Calculated properties

compound, space group, system, theory, remark, result
β-Si₃N₄(0001) covered with NH₂ (6.0 nm⁻²) and NH (6.0 nm⁻²), -, "band of the bend of NH bonded to two Si (the lower in wavenumber of 2 such; 2 modes per cell) at the reacting site before the step N-H* + MoF6 → N-MoF5* + HF, cell area 1.5 nm²", PBEsol, "not checked against measurements; rough, from few k-points", IR band intensity per simulation cell (sum over both field directions parallel to the surface) 57 km/mol
hexagonal Lu₃Ni₇B₂, P6₃/mmc, DFT-r2SCAN optimised crystal structure, LAK + Boltzmann transport with a constant mean free path, not checked against measurements, "Δρ_⊥/ρ_0 (orbital, averaged over three axes, Bλ = 100 T·nm) 2.3 %; Δρ_⊥/ρ_0 (orbital, averaged over three axes, Bλ = 1000 T·nm) 50 %; ordinary (orbital) longitudinal magnetoresistance averaged over three axes at a field–mean-free-path product of 100 T nm 1.0 %; ordinary (orbital) longitudinal magnetoresistance averaged over three axes at a field–mean-free-path product of 1000 T nm 18 %"